Simulation summary

## tetragonal HfSiTa (#139)
PBEsol results
C33: 360.0 GPa
C44: 89.89 GPa
Voigt-Reuss-Hill Poisson ratio ν_VRH: 0.329

## MgZn2-type Cd2Yb
r²SCAN results
remark: doubtful
DOS near E_F (about ±0.4 eV): 3.529 states/eV per atom